K<sub>2</sub>Cd<sub>2</sub>O<sub>3</sub> [P2<sub>1</sub>/c, monoclinic] by MACE-MPA-0 (machine-learned potential) => E<sub>form</sub> -1.25 eV per atom
TaSe<sub>2</sub> (tantalum diselenide) [P6<sub>3</sub>/mmc, hexagonal], 2D sheet, 1 layer thick by optB88-vdW => E<sub>form</sub> -0.76 eV per atom